Simulation summary

According to r²SCAN + SOC, monoclinic SnRbF5 [C2/c] has a SOC-induced valence-band spin splitting of 0.00 meV, a coefficient α of the SOC-induced valence-band spin splitting of 0.00 eV Å, a spin splitting of the conduction band of 0.00 meV and a coefficient α of the linear-in-k spin splitting in the conduction band of 0.00 eV Å.